Computed values

Task: estimate the LDA result for Al₂Ni₉Pd (P4/mmm, tetragonal) (-1% (001) biaxial strain) (remark: doubtful).
Answer: magnetic moment 0.2 μB per atom

Q: What does PBEsol give for β-Fe₂PO₅ (I4₁/amd, tetragonal) (+1.6% strain along [001], no Poisson relaxation)?
A: The magnetic moment is 0.0 μB per atom.